DFT results

DFT-PBEsol run on rhombohedral Al1 B4 P5 (R3m, rhombohedral) (remark: without LO-TO splitting) finished: highest optical phonon frequency at Γ = 782 cm-1
DFT-HSE06 run on tetragonal ordered Sc2Si0.5Ge0.5S (I-4m2, tetragonal) finished: formation enthalpy = -1.48 eV/atom
DFT (LDA) run on MgTiPt2 (P4/mmm) (remark: doubtful) finished: Fermi velocity averaged over the Fermi surface = 3.991 10⁵ m/s
WC run on chalcostibite CuSbS2 (Pnma), -2.4% biaxial strain in the (001) plane finished: E_strained − E_unstrained = 7.708 meV atom⁻¹, mean in-plane stress (negative in compression) = -2.600 GPa
DFT-PBEsol run on orthorhombic Ge1 Hf1 O8 Si2 (Cmm2, orthorhombic) finished: formation enthalpy = -2.58 eV/atom
PBEsol+D3 run on tetragonal Ca1 Cs1 P1 (P4/nmm, tetragonal) finished: calculated band gap = 1.56 eV
DFT-PBEsol run on LiCa4Ga3N6 (Im-3m) (remark: without LO-TO splitting) finished: highest optical phonon frequency at Γ = 946 cm-1
DFT-r2SCAN run on Zn7Se6Te (R3m) finished: formation enthalpy = -0.79 eV/atom
HSE06+BSE run on SrFI (P4/nmm), on the lattice of BaFI finished: n(589 nm) with excitonic effects = 2.020
DFT-HSE06 run on orthorhombic ordered Li0.5Na0.5NbS3 (Pmm2, orthorhombic) finished: calculated band gap = 0.98 eV
vdW-DF run on rhombohedral F6 Mg1 Sn1 (R-3, rhombohedral) finished: calculated direct band gap = 4.548 eV
DFT-PBEsol run on Mo3IrPt2 (P4/mmm) finished: e-ph resistivity at 300 K (I ∥ ab) = 20.94 μΩ·cm, e-ph resistivity at 300 K (I ∥ c) = 35.53 μΩ·cm, electron-phonon interaction constant lambda = 0.784, conduction-electron mean free path at 300 K = 5.599 nm